{"compound": "LiNiFe4O8", "space_group": "C2/m, no. 12", "method": "r2SCAN+U", "formation energy [eV per atom]": -1.64}
{"compound": "Zr5Ge4", "space_group": "P63/mcm, no. 193", "method": "r2SCAN", "density [g/cm³]": 7.22, "cohesive energy [eV/atom]": 5.77, "states at Fermi level [per eV per atom]": 0.42}
{"compound": "CaLuRh2In2", "space_group": "P21/m, no. 11", "method": "r2SCAN", "shear modulus [GPa]": 29, "Young's modulus [GPa]": 78}
{"compound": "Ni2SeBr2", "space_group": "P63/mmc, no. 194", "system": "transition: Néel", "method": "r2SCAN+rVV10 fit to orders", "Curie-Weiss temperature by the fit to orders [K]": -787, "magnon bandwidth by the fit to orders [meV]": 250, "magnon speed by the fit to orders [km/s]": 80.3}